Calculated properties

When TaNbP in Pnma, orthorhombic is calculated with DFT-r2SCAN, the plasma frequency is 4.06 eV, the rms Fermi velocity is 4.43 ×10⁵ m/s, the resistivity times mean free path is 14.5 ×10⁻¹⁶ Ω m², the lowest plasma frequency is 3.54 eV, the highest plasma frequency is 4.78 eV and the resistivity times mean free path along best axis is 11.3 ×10⁻¹⁶ Ω m².
We ran DFT-r2SCAN on Pd$_2$PtSn$_4$ in R-3m, rhombohedral and found that its plasma frequency is 6.29 eV, its rms Fermi velocity is 10.1 ×10⁵ m/s, its resistivity times mean free path is 12.9 ×10⁻¹⁶ Ω m², its lowest plasma frequency is 4.80 eV, its highest plasma frequency is 6.92 eV and its resistivity times mean free path along best axis is 10.6 ×10⁻¹⁶ Ω m².
When CaLaSeS in R3m, rhombohedral is calculated with r²SCAN+rVV10, the plasma frequency is 3.77 eV, the rms Fermi velocity is 5.79 ×10⁵ m/s, the resistivity times mean free path is 20.8 ×10⁻¹⁶ Ω m², the lowest plasma frequency is 3.29 eV, the highest plasma frequency is 4.00 eV and the resistivity times mean free path along best axis is 18.9 ×10⁻¹⁶ Ω m².
We ran DFT-r2SCAN on Ga$_3$Sn in Cmcm, orthorhombic and found that its plasma frequency is 9.91 eV, its rms Fermi velocity is 14.0 ×10⁵ m/s, its resistivity times mean free path is 7.40 ×10⁻¹⁶ Ω m², its lowest plasma frequency is 9.03 eV, its highest plasma frequency is 10.62 eV and its resistivity times mean free path along best axis is 6.60 ×10⁻¹⁶ Ω m².
When YSc$_2$Cu in Cmcm, orthorhombic is calculated with DFT-r2SCAN, the plasma frequency is 1.22 eV, the rms Fermi velocity is 1.39 ×10⁵ m/s, the resistivity times mean free path is 50.4 ×10⁻¹⁶ Ω m², the lowest plasma frequency is 1.12 eV, the highest plasma frequency is 1.33 eV and the resistivity times mean free path along best axis is 44.0 ×10⁻¹⁶ Ω m².
When Mo$_2$Fe$_3$Co in P6$_3$/mmc, hexagonal is calculated with DFT-r2SCAN, the plasma frequency is 2.88 eV, the rms Fermi velocity is 2.11 ×10⁵ m/s, the resistivity times mean free path is 13.8 ×10⁻¹⁶ Ω m², the lowest plasma frequency is 2.74 eV, the highest plasma frequency is 3.14 eV and the resistivity times mean free path along best axis is 11.4 ×10⁻¹⁶ Ω m².
When Zr4TiZn7 in P-1 is calculated with DFT-r2SCAN, the plasma frequency is 1.82 eV, the rms Fermi velocity is 1.99 ×10⁵ m/s, the resistivity times mean free path is 33.2 ×10⁻¹⁶ Ω m², the lowest plasma frequency is 1.57 eV, the highest plasma frequency is 2.03 eV and the resistivity times mean free path along best axis is 28.0 ×10⁻¹⁶ Ω m².
We ran DFT-r2SCAN on ScCoGa$_5$ in P4/mmm, tetragonal and found that its plasma frequency is 4.74 eV, its rms Fermi velocity is 6.86 ×10⁵ m/s, its resistivity times mean free path is 15.7 ×10⁻¹⁶ Ω m², its lowest plasma frequency is 3.69 eV, its highest plasma frequency is 5.19 eV and its resistivity times mean free path along best axis is 13.4 ×10⁻¹⁶ Ω m².
We ran DFT-r2SCAN on Zr2ZnIn in P4/mmm and found that its plasma frequency is 3.63 eV, its rms Fermi velocity is 3.47 ×10⁵ m/s, its resistivity times mean free path is 14.6 ×10⁻¹⁶ Ω m², its lowest plasma frequency is 2.60 eV, its highest plasma frequency is 4.04 eV and its resistivity times mean free path along best axis is 12.4 ×10⁻¹⁶ Ω m².
We ran DFT-r2SCAN on Y2MgInC in P4/mmm and found that its plasma frequency is 3.89 eV, its rms Fermi velocity is 4.65 ×10⁵ m/s, its resistivity times mean free path is 15.8 ×10⁻¹⁶ Ω m², its lowest plasma frequency is 3.57 eV, its highest plasma frequency is 4.46 eV and its resistivity times mean free path along best axis is 11.8 ×10⁻¹⁶ Ω m².
We ran DFT-r2SCAN on ordered RhSb$_{0.5}$As$_{0.5}$ in Pmc2$_1$, orthorhombic and found that its plasma frequency is 2.90 eV, its rms Fermi velocity is 3.68 ×10⁵ m/s, its resistivity times mean free path is 25.2 ×10⁻¹⁶ Ω m², its lowest plasma frequency is 2.29 eV, its highest plasma frequency is 3.18 eV and its resistivity times mean free path along best axis is 21.5 ×10⁻¹⁶ Ω m².
When La6GaSb2 in P-62m is calculated with r²SCAN+rVV10, the plasma frequency is 1.60 eV, the rms Fermi velocity is 2.41 ×10⁵ m/s, the resistivity times mean free path is 53.8 ×10⁻¹⁶ Ω m², the lowest plasma frequency is 1.25 eV, the highest plasma frequency is 2.13 eV and the resistivity times mean free path along best axis is 33.5 ×10⁻¹⁶ Ω m².